Calculated properties

Calculations on a nitrogen dopant on an oxygen site paired with a fluorine dopant on an oxygen site in tetragonal rutile stannic oxide (charge 0, C2v symmetry, local vibrational mode: the highest of 3) with r²SCAN (remark: its lab check passed, but had no case like this; may lie within the host's longitudinal optical band) yield a harmonic ¹⁴N → ¹⁵N isotope shift for the defect N atom of -21.8 cm⁻¹.

Calculations on a sulfur dopant on an oxygen site paired with a sodium dopant on a zinc site in zincite (zinc(II) oxide) (charge +3, C1 but nearly Cs symmetry, local vibrational mode: the highest of 6 found about its light atoms) with r²SCAN (remark: its lab check passed, but had no case like this; further local modes may be missing) yield a harmonic isotope shift for ³²S → ³⁴S at the S atom of the defect of -6.9 cm⁻¹.

Calculations on hydrogen in an interstitial position paired with an oxygen vacancy defect in cubic yttrium(III) oxide [Ia-3, no. 206] (charge +1, C1 symmetry, local vibrational mode: the highest of 3) with r²SCAN (remark: the H fills the vacancy) yield a change in harmonic wavenumber upon deuteration at the defect's H site of -311.3 cm⁻¹ and a ν(H)/ν(D) (harmonic, H → D at the defect) of 1.398.

With r²SCAN, we obtain for fluorine in an interstitial position paired with a tin dopant on a germanium site in zinc-blende SiGe (an ordered alloy, charge -1, C3v symmetry, local vibrational mode: the 2nd highest of 3, in a phonon gap) (remark: its lab check passed, but had no case like this; may depend on the cell's size and k-points) a ²⁸Si→³⁰Si isotope shift of the harmonic frequency for one Si atom 1.80 Å from the defect's F of -3.7 cm⁻¹.

With r²SCAN, we obtain for a nitrogen self-interstitial paired with a gallium dopant on an aluminum site in w-aluminum nitride (charge +1, Cs symmetry, local vibrational mode: the only one, mainly a stretch of N-N) a harmonic ¹⁴N → ¹⁵N isotope shift for the defect N atom of -25.9 cm⁻¹ and a harmonic isotopic shift on substituting ¹⁵N for ¹⁴N at a site 1.27 Å from the defect's N of -24.5 cm⁻¹.

With r²SCAN, we obtain for Al on La's site next to interstitial H in hexagonal La2O3 [P-3m1] (charge +1, C1 but nearly Cs symmetry, local vibrational mode: the highest of 7, mainly a stretch of O-H) a change in harmonic wavenumber upon deuteration at the defect's H site of -974.9 cm⁻¹, a ν(H)/ν(D) (harmonic, H → D at the defect) of 1.374 and a change in harmonic vibrational frequency on ¹⁸O labelling of one ¹⁶O lying 0.97 Å from the H of the defect of -11.5 cm⁻¹.

Calculations on a nitrogen self-interstitial paired with a boron dopant on a gallium site in wurtzite gallium(III) nitride (charge -1, Cs symmetry, local vibrational mode: the 2nd highest of 10, shared by the defect's N and B) with r²SCAN yield an isotopic shift Δν in the harmonic approximation (¹⁰B relative to ¹¹B at the B atom of the defect) of 9.2 cm⁻¹, a harmonic ¹⁴N → ¹⁵N isotope shift for the defect N atom of -10.1 cm⁻¹ and a harmonic isotopic shift on substituting ¹⁵N for ¹⁴N at a site 1.48 Å from the defect's N of -8.4 cm⁻¹.

With r²SCAN, we obtain for hydrogen in an interstitial position paired with an indium dopant on a zinc site in zinc-blende ZnSe [F-43m, no. 216] (charge 0, C3v symmetry, local vibrational mode: the 2nd highest of 2, a bend or wag of H across its bond to In, 2-fold degenerate) a change in harmonic wavenumber upon deuteration at the defect's H site of -196.9 cm⁻¹ and a ν(H)/ν(D) (harmonic, H → D at the defect) of 1.400.